gaseous ZnCl(hmds), name: (bis(trimethylsilyl)amido)chlorozinc
functional: ωB97X-D3(BJ)
zero-point energy: 6.295 eV

clean (100)-oriented TiN surface, MoF6 adsorbed on a full inhibitor layer of 3-hexyne (bound by hexyne → C6H9* + ½ H2; 2.8 per nm²), 1.78 nm² cell
functional: r²SCAN+rVV10
remark: its electronic state is in doubt
shortest distance from the molecule's F to the surface's Ti: 1.97 Å
height of the precursor's Mo above the undisturbed layer's top heavy atom: -1.7 Å
net Bader charge of the adsorbed molecule: -1.68 e

β-Si3N4 [P63/m], Na on Si's site, charge -3, no free-carrier scattering, 1e20 defects/cm³
functional: PBEsol (partly with r²SCAN force constants) + T-matrix and Boltzmann transport
remark: the same calculation in r2SCAN missed its lab check on dopants that give free carriers; the defect's scattering is probably a little low; this method makes the pure crystal's conductivity far too high
lattice thermal conductivity at 300 K (perpendicular to c): 40.4 W/(m K)
lattice thermal conductivity at 300 K (along c): 72.9 W/(m K)

Er-substituted wurtzite GaN (25% cation-site substitution), stress-free, one quasi-random Ga36Er12N48 cell, lowest unconstrained path found for polarization reversal in 48 formula units
functional: r²SCAN+rVV10
remark: not checked against measurements
switching barrier: 95.8 meV per formula unit

amorphous SiO2 with 4.1 OH per nm², carrying the product of O-H* + RuCp2 → O-Ru(C5H5)* + CpH, H2 adsorbed, 1.45 nm² cell
functional: transition-state theory on ωB97M-V//r²SCAN+rVV10
remark: not checked against measurements; one patch of a glass that a learned potential made; the precursor's own reaction is doubtful; the slab has a lower form
Arrhenius activation energy of molecular desorption (250 °C): 0.30 eV
log10 of the rate constant of molecular desorption in s⁻¹ (150 °C): 11.7
log10 of the rate constant of molecular desorption in s⁻¹ (250 °C): 12.3
log10 of the rate constant of molecular desorption in s⁻¹ (350 °C): 12.8
log10 of the rate constant of molecular desorption in s⁻¹ (450 °C): 13.1

SiCl adsorbed on Rh(111) already carrying 15.9 Si adatoms per square nanometre, 1.01 nm² cell
functional: rev-vdW-DF2
net Bader charge on the adsorbate: 0.08 e
work function change on adsorption: -0.09 eV
highest harmonic wavenumber of the adsorbate: 560 cm-1

the gas-phase dissociative electron attachment e⁻ + CF3SF5 → SF5⁻ + CF3, parent molecule: trifluoromethylsulfur pentafluoride
functional: ωB97M-V//ωB97X-D3(BJ)
remark: not checked against measurements
thermochemical threshold energy at 0 K: -1.30 eV

O-vacancy defect near the interface of an amorphous HfO2 film on amorphous InGa3Zn2O8, 1.0 Å into the amorphous HfO2 from interface 1
functional: r2SCAN
remark: one site in one model; one charge is only metastable; includes a wider rearrangement of the stack; a lower structure may be missing; the same calculation in HSE06 missed its lab check
transition level above valence band of amorphous InGa3Zn2O8 (+2/+1): 4.01 eV
transition level above valence band of amorphous InGa3Zn2O8 (+2/0): 3.55 eV

adsorbed tantalum cluster of 3 atoms on single-layer MoS2, unreacted with the surface
functional: PBEsol
remark: the same calculation in r2SCAN+rVV10 missed its lab check; rests on an intact structure that is metastable against reacting with the surface
energy of the heaped or upright form less the flat-lying form: 1.79 eV

reaction CH4* → CH3* + H* on Al-terminated RuAl(100) precovered with 5.6 CH3 per nm², 1.07 nm² cell
functional: RPBE//rev-vdW-DF2
remark: not checked against measurements; the layer rearranges into a higher form than its reference, and a lower one may exist
reaction energy (each species adsorbed separately): 0.82 eV

monoclinic HfO2(010) between W(110) electrodes with 5.6 more O per nm², O atom (bonded to 1 Al at 2.00 Å, 2 W at 2.12 to 2.33 Å and 1 Hf at 2.28 Å; bonded to the added Al; 1.8 Å into the monoclinic HfO2(010) from the electrode's outer plane) at Al on Hf's site (3.0 Å into the monoclinic HfO2(010) from the electrode's outer plane) in a stack
functional: LAK ΔSCF on r²SCAN geometries
remark: atoms' shifts narrowly missed their lab check; one small model of the interface
core-level O 1s binding-energy shift (relative to the same atom without the defect): -0.41 eV

monoclinic HfO2 [P2_1/c], Au_Hf, charge 0, spin 1/2, about C1 symmetry, nucleus: Hf with 7 O at 2.04 to 2.26 Å, 2.1 Å from the atom with the most spin
functional: HSE06
remark: this charge is never the stable one; the isotropic part lacks core polarization
isotropic ¹⁷⁷Hf hyperfine coupling a: -19.6 MHz
axial ¹⁷⁷Hf hyperfine coupling b (A∥ = a + 2b): -0.88 MHz

the reaction CH3CHCHC* → CH2CHCHC* + H* on Al-terminated γ-TiAl(110)
functional: RPBE//rev-vdW-DF2
activation barrier from the adsorbed reactant: 1.46 eV

non-crystalline In–Ga–Zn oxide with [In]:[Ga]:[Zn] = 5:1:6, O atom (bonded to 2 In and 2 Zn at 2.00 to 2.21 Å), defect-free, quenched sample 3
functional: LAK on r²SCAN geometries
remark: such values missed their lab check; a learned potential made the glass
quadrupole coupling C_Q of ¹⁷O: 3.05 MHz

the gas-phase dissociation SiF(NH2)2 → SiF(NH2) + NH2
functional: r²SCAN-D4//ωB97X-D3(BJ)
remark: not checked against measurements
bond dissociation energy at 0 K: 2.62 eV

clean (0001) surface of cobalt, F atom (in F5Mo; bonded to Mo, and to Co of the surface; one of 2 alike) of the adsorbed product of the step MoF6 → MoF5* + F*, coverage 1.19 per nm²
functional: PBEsol ΔSCF on r²SCAN+rVV10 geometries
remark: its lab check passed, but had no case like this; the product may have lower forms
core-level F 1s binding energy (from the Fermi level, calibrated to one measured line): 684.02 eV

aqueous equilibrium [Cd(OH)3(H2O)2]⁻ ⇌ [Cd(OH)4]²⁻ + H2O + H⁺
functional: r²SCAN-D4/SMD//B3LYP-D4 with 12 explicit outer waters
remark: the same calculation in ωB97M-V/SMD missed its lab check; the method's mean absolute error on like measurements is 2.6 log units
pKa at 25 °C: 12.5

amorphous InZnO_x (In/Zn = 1/3), O atom (of a hydroxyl; neighbours In at 2.25 Å (which has 5 O), In at 2.27 Å (6 O), In at 2.34 Å (6 O); H at 0.994 Å; 0.99 Å from the defect) at interstitial H (charge -1; as a hydroxyl; nearest metals Zn at 2.6 Å, In at 2.7 Å, In at 2.8 Å, Zn at 2.9 Å and Zn at 2.9 Å)
functional: r²SCAN ΔSCF
remark: a learned potential made the glass; it may ionize in a larger cell; metals trap two of the electrons, and in HSE06 such forms are almost never as stable as charge +1; without the cell's charged background, about 0.2 eV higher per unit of positive charge
core-level O 1s binding-energy shift (relative to its element's mean in the defect-free film): 1.24 eV

free pair of neutral nitrogen and indium atoms, lowest electronic state found, head-on collision, by centre-of-mass energy
functional: scalar-relativistic ωB97M-V
remark: not checked against measurements
distance of closest approach (at 1 eV): 1.628 Å
distance of closest approach (at 3 eV): 1.518 Å
distance of closest approach (at 10 eV): 1.329 Å
distance of closest approach (at 30 eV): 1.117 Å
distance of closest approach (at 100 eV): 0.864 Å
distance of closest approach (at 300 eV): 0.649 Å

Al(C2H5)2(acac) on Al/Co-terminated CoAl(110), acac: acetylacetonate
functional: rev-vdW-DF2
remark: this method missed its lab check; the program warned about an electronic state
adsorption energy (negative if bound): -1.91 eV
formation energy (against Al(s), CH4(g), H2O(g) and H2(g)): 4.32 eV

non-crystalline In–Ga–Zn oxide with [In]:[Ga]:[Zn] = 3:1:1, In atom (bonded to 6 O; 2.78 Å from the defect) at interstitial H (charge -1; as H on metal; nearest metals In at 1.8 Å, Ga at 1.9 Å, In at 2.8 Å, In at 3.0 Å and In at 3.2 Å)
functional: LAK on r²SCAN geometries
remark: such values missed their lab check, which had only other elements; a learned potential made the glass; usually not the lowest form at this charge
quadrupole coupling C_Q of ¹¹⁵In: -255 MHz

clean CoSi2(111) surface with Si–Co–Si trilayer termination, Ti atom (in Cl3Ti; bonded to 3 Cl, and to 4 Si and 3 Co of the surface) of reacted TiCl4 (split into Cl3Ti (on Co and Si) and Cl (on Co and Si)), coverage 0.91 per nm²
functional: RPBE ΔSCF on r²SCAN+rVV10 geometries
remark: its lab check passed, but had no case like this; its calibration, in a metal, may not carry over; other products may be lower; less sure for a transition metal in a compound
core-level Ti 2p3/2 binding energy (from the Fermi level, calibrated to one measured line): 454.75 eV

bare TiSi2(001) in the C54 phase, bis(cyclopentadienyl)dihydridomolybdenum adsorbed, 1.57 nm² cell
functional: r²SCAN+rVV10
remark: the adsorbed molecule has a nearly broken bond; the slab has a lower form
shortest distance from the molecule's Mo to the surface's Si: 2.49 Å
shortest distance from the molecule's H to the surface's Ti: 1.98 Å
shortest distance from the molecule's C to the surface's Ti: 2.58 Å
elongation of the molecule's most stretched Mo-C bond on adsorption: 81 %
net Bader charge of the adsorbed molecule: -0.94 e

erbium-doped GaN, hexagonal BN-like polymorph with planarity enforced, 41.7% cation-site doping, stress-free, one quasi-random Ga28Er20N48 cell
functional: HSE06 on r²SCAN+rVV10 geometries
remark: not checked against measurements; 4f levels left out
highest filled level relative to the wurtzite phase's (aligned at the anions): 0.71 eV
lowest empty level relative to the wurtzite phase's (aligned at the anions): -0.04 eV